First-principles data

hafnium orthosilicate in Fmmm, No. 69, ε = -2.4% along [010], all other strain components zero; r2SCAN meta-GGA; mean nearest-neighbor separation 1.706 Å; shortest Hf–neighbor distance in the first coordination shell 1.895 Å; longest Hf bond length in the first coordination shell 1.923 Å
IrCuAl₂ in P6₃mc, No. 186; GGA-PBEsol; volume 14.4 Å³ per atom
Mo2Cr2CN3 in P3m1; PET-OMat-S (machine-learned potential); B0 313 GPa
NiCu in Pm-3m, No. 221; SevenNet-l3i5 (machine-learned potential); volume 11.1 Å³ per atom
B2 CoFe in Pm-3m; GGA-PBE; net magnetic moment μ 2.27 μB per atom [lab value: saturation moment per atom 2.5 μB (0 K)]
LiBiCl₄, 2D sheet; RPBE+D3; ionisation energy 7.30 eV
BaCuP in P6₃/mmc, No. 194, uniaxial [0001] strain of +1%; DFT-LDA; mean transverse strain ε_trans -0.278 %
Mn3Co3AsP2 in P-62m; r2SCAN meta-GGA; net magnetic moment μ 1.07 μB per atom
Ca₂Sb in I4/mmm, No. 139; GGA-PBEsol; calculated bandgap energy 0.00 eV
YSc4GaN6 in Cmmm, +1.6% biaxial strain in the (010) plane; r²SCAN+rVV10; calculated direct band gap 0.785 eV
γ-germanium monotelluride in Pnma, No. 62, +1% (001) biaxial strain; r²SCAN+rVV10; calculated direct band gap 0.503 eV
Nb5N6 in P63/mcm; optB88-vdW (remark: doubtful: it includes the strain energy of another functional's geometry); ΔHf -1.32 eV/atom
lead titanium oxide in Amm2, No. 38; PBE0; calculated direct band gap 4.424 eV
CrMoN2 in P-3m1, +2.4% biaxial strain in the (0001) plane, other dimensions held; r2SCAN meta-GGA (remark: doubtful); mean density of states in a window of roughly ±0.2 eV centred on EF 0.718 states/eV per atom; ⟨vF⟩ 4.060 10⁵ m/s
Pd₂NiSi₆ in I4/mmm, No. 139; GGA-PBEsol; ΔHf -0.34 eV/atom
AlGaAs₂ in Cm, No. 8; PET-OMat-S (machine-learned potential); energy difference ΔE with respect to the Cm arrangement having 44% dissimilar-atom pairs 0.078 meV atom⁻¹
SnSi₇C₈ in Cm, No. 8; MACE-MPA-0+D3(BJ) (machine-learned potential); lowest Γ-point phonon frequency excluding acoustic modes (imaginary reported as negative) 128.4 cm^-1
Ga₅AlP₆ in P3m1, No. 156, +6.75% shear, axes [0001] and [1-100]; revPBE; effective mass of electrons 0.40 m_0
CoVAsO₆ in Cc, No. 9; SevenNet-l3i5 (machine-learned potential); volume 13.8 Å³ per atom
MnV₂C₂ in Pbam, No. 55; GGA-PBE; net magnetic moment μ 0.00 μB per atom
Ti₃GeO₈ in Immm, No. 71; SevenNet-l3i5 (machine-learned potential); ΔHf -2.65 eV/atom
BaSrZrSnO₆ in F-43m, No. 216, -1% (001) biaxial strain; PET-MAD-S 1.6 (machine-learned potential); volume 13.9 Å³ per atom
VMo2GeSi5 in I4mm; GGA-PBE; volumetric mass density 6.159 g/cc; mean nearest-neighbor separation 2.600 Å; a 3.211 Å; length of lattice vector c 23.84 Å; ⟨dNN⟩ (Mo site, 10-fold coordination) 2.632 Å
InGa₂AlP₄ in Cm, No. 8, +2% (010) biaxial strain; PET-MAD-S 1.6 (machine-learned potential); strain energy 8.292 meV atom⁻¹; mean biaxial stress (tension positive) 3.034 GPa